Simulation summary

Compound  Symmetry  System  Theory  Remark  Substitutional energy [eV]
Cd5S3SeTe  R3m  As substituting for Te (AsTe), 1/4 substitution  GGA-PBEsol  -  0.94
TeSe5  C2  P substituting for Te (PTe), at a (010) biaxial strain of +1.5% (ordered structure's axes), site fraction 1/6  PET-MAD-S 1.6+D3(BJ) (machine-learned potential)  -  0.49
beta-Si3N4  P63/m  O substituting for N (site 1 of 2), 1 in 16  LDA  doubtful: it includes the strain energy of another functional's geometry  1.45
K3Au3Sb2  R-3m  Mg substituting for Au (MgAu), 1/12 substitution  LDA  doubtful: it includes the strain energy of another functional's geometry  -0.26
Ru2GeSi  P4/mmm  Cu substituting for Ge (CuGe), 1/8 substitution  PET-MAD-S 1.6 (machine-learned potential)  -  0.02
SnCdSeTe  R3m  Ga substituting for Sn (GaSn), 1/7 substitution  PET-OMAD-S (machine-learned potential)  doubtful: it includes the strain energy of another functional's geometry  0.39
RbZn4As3  P4/mmm  Ca substituting for Rb (CaRb), 1/4 substitution  GGA-PBE  -  0.22
Th2SiGeO8  I-4m2  Al substituting for Ge, 1 in 4  r²SCAN+D3(BJ)-ATM  doubtful: it includes the strain energy of another functional's geometry  -1.02
Al4CO4 (aluminium tetraoxycarbide)  Cmc21  F substituting for O (FO) (site 3 of 3), 1/16 substitution  LAK  doubtful: it includes the strain energy of another functional's geometry  3.30
GaB3As3Sb  Pmm2  Ge substituting for B (GeB) (site 2 of 3), 1/12 substitution  GGA-PBEsol  -  0.88
Si2CGe  P3m1  B substituting for C (BC) (site 3 of 4), 1/12 substitution  rev-vdW-DF2  doubtful: it includes the strain energy of another functional's geometry  -1.19
Hf2Sn2Se3S5  P1  P substituting for S (PS) (site 1 of 5), 1/10 substitution  GGA-PBE  doubtful: it includes the strain energy of another functional's geometry  2.48
CoNi3Si8  Pm-3m  Zn substituting for Si (ZnSi), 1/16 substitution  GGA-PBE  -  0.24
SnGe2WO8  Cmm2  B substituting for Ge (BGe) (site 2 of 2), 1/4 substitution  GGA-PBEsol  -  -0.42
CaHgBi  F-43m  Zn substituting for Hg (ZnHg), 1/8 substitution  GGA-PBEsol  -  0.24
Bi2Se  I41/amd  Te substituting for Se (TeSe), 1/8 substitution  PET-MAD-S 1.6 (machine-learned potential)  -  0.24